Formula	Symmetry	System	Method	Cleavage energy E_cl [J/m²]
Bi2InSbTe6	Cm	sheet, 1 layer	PBE+D3(BJ)	0.45
H2FeO2	P-3m1	sheet, 2 layers	r2SCAN+rVV10	0.72
Hf2S6Zr	C2/m	2D sheet, number of layers: 1	PBE+D3(BJ)	0.39
BrIn	Cmcm	2D sheet, number of layers: 1	rev-vdW-DF2	0.32
SbScSe2Te	R3m	2D sheet, number of layers: 1	PBE+D3(BJ)	0.42
ordered Hf0.5Zr0.5SeTe	Pm	2D sheet, 3 ML	PBE+D3(BJ)	0.49
Janus SSeSn	-	2D sheet, 2 ML	PBE+D3(BJ)	0.36
ordered Sb2Se1.5Te1.5	Pm	2D sheet, 2 ML	MACE-MPA-0+D3(BJ) (machine-learned potential)	0.53